Simulation summary

[r²SCAN+D3(BJ)-ATM] tetragonal InAg8 (I4/mmm, tetragonal), (1 0 0)-oriented surface, 17.3 Å film: surface energy = 1.2 J/m2
[HSE06] orthorhombic RuV12Ge3 (Pmmm, orthorhombic), neutral germanium on the vanadium site (site 1 of 5), 32-atom cell: density of states within about 0.4 eV of the Fermi level = 0.611 states/eV per atom